DFT results

According to r²SCAN+rVV10, a P$\bar{4}$m2 Si$_{3}$Ge(112) [diamond structure (110)]/F$\bar{4}$3m AlP(110) junction has a W$_{sep}$ of 2.64 J m-2, a smallest cross-interface atomic separation of 2.29 angstrom and an interface dipole of 0.380 eV.

According to r²SCAN+rVV10, a Pnnm CaCl$_{2}$(100)/I4/mmm BaO$_{2}$(110) junction has a W$_{sep}$ of 0.359 J m-2, a smallest cross-interface atomic separation of 2.15 angstrom and an interface dipole of 2.23 eV.

According to r²SCAN+rVV10, a R$\bar{3}$m Ti$_{5}$Al$_{2}$C$_{3}$(0001)/F$\bar{4}$3m InSb(111)A junction has a smallest cross-interface atomic separation of 2.83 angstrom and an interface dipole of 0.425 eV.

According to r²SCAN+rVV10 with HSE06 band edges, Pm$\bar{3}$m BaZrO$_{3}$(100) with a Fm$\bar{3}$m LiCl(100) overlayer has a valence band offset ΔE$_{v}$ (positive if lower in the substrate) of -0.285 eV and a conduction band offset ΔE$_{c}$ (positive if lower in the substrate) of 2.93 eV.

At the r²SCAN+rVV10 level, an I4/mcm Fe$_{2}$B(101)/P4$_{1}$2$_{1}$2 SiO$_{2}$(100) junction, fit 2 shows a smallest cross-interface atomic separation of 1.96 angstrom.

According to r²SCAN+rVV10, a Cmcm YSi(111)/P2$_{1}$2$_{1}$2$_{1}$ BaGeO$_{3}$(001) junction (remark: this method failed a lab check: work of separation) has a W$_{sep}$ of 0.775 J m-2.

According to r²SCAN+rVV10 with HSE06 band edges, WTeSe/Mo$_{0.25}$W$_{0.75}$S$_{2}$ bilayer (remark: this method failed a lab check: barrier for holes) has a valence band offset ΔE$_{v}$ (positive if lower in the top layer) of -0.566 eV.

At the r2SCAN level, a PtGe$_{2}$/SiGe(100) stack shows a γ$_{int}$ of 0.896 J m-2.

According to r²SCAN+rVV10 with HSE06 band edges, F-43m YPtSb(110) on Fm-3m CaF2(110) has a valence band offset ΔE$_{v}$ (positive if lower in the substrate) of 6.54 eV and a conduction band offset ΔE$_{c}$ (positive if lower in the substrate) of -2.31 eV.

At the r2SCAN level, pyrochlore bismuth pyrotitanate(331) surface shows a surface energy γ of 0.70 J m-2.

According to r²SCAN+rVV10, Fd-3m ZnGa2O4(100) on Pnma MoO3(100) has a W$_{sep}$ of 0.654 J m-2, a smallest cross-interface atomic separation of 1.85 angstrom and an interface dipole of 0.131 eV.

At the r²SCAN+rVV10 with HSE06 band edges level, Cmce KO(111) with a P$\bar{6}$m2 LiPd(0001) overlayer, fit 2 (remark: this method failed a lab check: a barrier's change between two metals on one substrate) shows an E$_{c}$ − E$_{F}$ at the interface of 3.32 eV and an E$_{F}$ − E$_{v}$ at the interface of 0.915 eV.